Calculated properties

| Compound | System | Theory | Remark | E$_{B}$(C 1s) (adsorbate-free surface E$_{vac}$ = 0, calibrated to one experimental line) [eV] |
|---|---|---|---|---|
| fluorinated monoclinic HfO2(001), with 7.6 bridging F per nm² | C atom (bonded to 3 H and Si; one of 3 alike) of intact adsorbed SiMe3(NMe2), coverage 0.95 per nm² | HSE06 ΔSCF on r2SCAN+rVV10 geometries | its lab check passed, but had no case like this; one of several forms of this termination; the surface is metastable, as it has a lower form | 289.69 |
| α-cristobalite SiO$_{2}$(101) slab terminated by 2.4 Me3SiO and 2.4 OH groups per nm² of surface | surface C atom (bonded to 4 H; 0.7 Å above the adsorbate-free surface's top heavy atom) beside reacted atomic H (turned into CH4 (with CH3 from the slab, with no bond to the surface)), coverage 0.61 per nm² | HSE06 ΔSCF on r2SCAN+rVV10 geometries | its lab check passed, but had no case like this; one of several forms of this termination; other products may be lower | 289.74 |